First-principles data

Formula; Case; Theory; Remark; Result
CO2(ads) → CO(ads) + O(ads) on Rh(111) with a preadsorbed CO density of 9.9 nm⁻²; slab cell with a surface area of 1.01 nm²; rev-vdW-DF2; not checked against measurements; ΔE_rxn (species adsorbed separately) 0.30 eV
surface step CCHCH2CC* + O* → CCHCHCC* + OH* on the (0001) face of ruthenium; -; RPBE//rev-vdW-DF2; not checked against measurements; ΔE_rxn (species adsorbed separately) 0.61 eV
the reaction CCHCHCHCHCC* + O* → CCCHCHCHCC* + OH* on Mo(110); -; optB88-vdW//rev-vdW-DF2; not checked against measurements; ΔE_rxn (species adsorbed separately) 0.96 eV
organosilicate glass (SiCOH) with CH3/Si = 2/3 (Si27C18O45H54 model); reaction Si-CH3 + CH3OH → Si-OCH3 + CH4 of one molecule with one Si-CH3 bond, a single typical 1.83 Å bond between the attacked Si (bound to 3 O, 1 C) and the leaving C (bound to 3 H, 1 Si, angles to the bond 108°, 111°, 113°); rev-vdW-DF2 on r2SCAN+rVV10 geometries; "the same calculation in r2SCAN+rVV10 missed its lab check on reaction energies; the glass is a bond-switching model"; reaction energy ΔE (from the isolated molecule and bare glass, byproduct released as gas, negative if favorable) -1.17 eV